{"formula": "chalcopyrite MgSiAs2", "case": "(100) plane strained biaxially by -4.5%, remaining dimensions unchanged", "xc": "HSE06", "average nearest-neighbor distance [Å]": 2.353, "shortest Mg–neighbor distance in the first coordination shell [Å]": 2.531, "maximum distance from Mg to its first-shell neighbors [Å]": 2.533}
{"formula": "Zn2TeSe", "sg": "P-4m2", "xc": "PBEsol+U+D4", "harmonic average of the effective mass of holes over crystal directions [m0]": 0.211}